First-principles data

Crystal  Space group  System  Functional  VBM depth below vacuum [eV]
KLiO  Cmce  (010) surface, 9.5 Å film  HISS  5.11
SiSbTe3  R-3  2D form, 4 layers thick  r2SCAN+D3(BJ)  4.78
rubidium trichlorostannate (RbSnCl3)  P21/m  (100) facet, 5.5 Å slab  DFT-HSE06  7.03
NbCuTe2  P21/m  (010) surface, 5.7 Å film  DFT-PBEsol  4.52